Simulation summary

Crystal & Space group & System & Functional & Remark & Result \\
\hline
tetragonal VMnGa & I4mm & neutral vacancy on the vanadium sublattice, 27-atom cell, from the pure elements & mBEEF & doubtful: it includes the strain energy of another functional's geometry & formation energy 1.92 eV \\
Zr3Ti3Ge2P & P-62m & - & SOGGA11 & - & density of states within about 0.4 eV of the Fermi level 0.508 states/eV per atom \\
monoclinic La2FeMoCu2Al10 & C2 & - & PBEsol & - & formation energy -0.29 eV/atom \\
monoclinic Ti2CuAl & P21/m & (001) surface, 7.5 Å film & PBEsol & - & density of states within about 0.2 eV of the Fermi level 1.646 states/eV per atom \\
cubic Ti2MnFe & Fm-3m & neutral Mn on the Ti site, 32-atom cell & r2SCAN+rVV10 & doubtful & density of states within about 0.4 eV of the Fermi level 0.746 states/eV per atom; spin polarisation near the Fermi level -35.32 %; net spin moment of the cell 13.28 μB; largest spin moment on one atom 3.262 μB \\
triclinic SbAlTe3 & P-1 & (100) surface, 8.1 Å film & revTPSS & - & computed band gap 1.28 eV \\
tetragonal Ag2CuSbSe4 & I-42m & (100) surface, 11.5 Å film & PBEsol & - & density of states within about 0.2 eV of the Fermi level 0.499 states/eV per atom \\
hexagonal NiCo2Ge2 & P-6m2 & - & PBEsol+DMFT & not the ground state & largest lasting moment of a d shell in the paramagnet 0.462 μB; largest instantaneous moment of a d shell 1.481 μB; mass enhancement of the quasiparticles 1.764 \\
trigonal AcCuTeO6 & P312 & - & HSE06 & - & largest spin moment on one atom 1.101 μB \\
monoclinic NaO2Cl & C2/c & (100) surface, 11.6 Å film & SevenNet-0 (machine-learned potential) & - & surface energy 0.19 J/m2 \\
cubic MgIrCoAl & F-43m & (110) surface, 16.8 Å film & HSE06 & - & magnetic moment 0.34 μB/atom \\
monoclinic aluminum thiophosphate & C2/m & two-dimensional (2D) nanosheet, 3 layers & rVV10 & - & ionization potential 6.25 eV \\